Calculated properties

Crystal, Symmetry, Case, Functional, DOS within ~0.4 eV of EF [states/eV per atom]
HfNi2Si2, I4/mmm, under -1.6% of biaxial strain in the (001) plane, AM05, 0.549